## aminated monoclinic HfO2(001), with 3.8 bridging NH2 and 3.8 bridging OH per nm², band of the O-H stretch of hydrogen-bonded OH bonded to two Hf (the higher in wavenumber of 2 such; one mode per cell) at the reacting site after the step N-H* + MoO2Cl2 → N-MoO2Cl* + HCl, 1.1 nm² cell
r2SCAN+rVV10 results
remark: such values missed their lab check in r2SCAN+rVV10; the product may have lower forms; rough for a hydrogen-bonded group
anharmonic wavenumber ν̃_anh (Morse approximation): 2618 cm^-1

## (110) surface of tungsten, initially bare, with 7.1 chlorine atoms added per square nanometer, recoil ejection of WCl2 from the surface, single trajectory, E_recoil = 11.87 eV, whole-group kick of WCl2 (shared ligands counted) outward along the surface normal, 10 W-W + 4 Cl-W anchoring bonds, W depth 1.93 Å below the highest atom, 0.85 nm² cell at 0 K
r2SCAN molecular dynamics results
max. WCl2 restoring force: 4.63 eV/Å
Δz(WCl2) at peak force: 1.08 Å
WCl2 desorption angle, measured from the normal as it comes clear: 37 degrees
in-plane COM kinetic energy of the outgoing WCl2 as it escapes the surface: 0.20 eV
kinetic part of the WCl2 rovibrational energy at escape: 0.44 eV
Ek(slab) when the WCl2 gets clear of the surface: 0.85 eV

## reaction Hf(N(CH3)2)(NH2)(Cp)* → Hf(N(CH3)2)(Cp)* + NH2* on Hf/N-terminated HfN(100)
rev-vdW-DF2 results
TS Hf···N distance (bond cleavage): 3.31 Å
TS imaginary mode frequency with a frozen slab (absolute value): 194 cm^-1
net QTAIM charge on the adsorbate in the transition state: -0.64 e
E_ZPE(TS) − E_ZPE(IS): -0.04 eV

## amorphous ternary oxide containing indium and gallium in a mole ratio of 3 to 1, Ga atom (bonded to 4 O; 3.73 Å from the defect) at interstitial H (charge -1; as a hydroxyl; nearest metals In at 2.5 Å, Ga at 2.7 Å, In at 2.8 Å, In at 2.8 Å and In at 3.1 Å)
HSE06 on r2SCAN geometries results
remark: such values missed their lab check; a learned potential made the glass; metals trap two of the electrons, and in HSE06 such forms are almost never as stable as charge +1
⁷¹Ga quadrupolar coupling constant C_Q: -12.6 MHz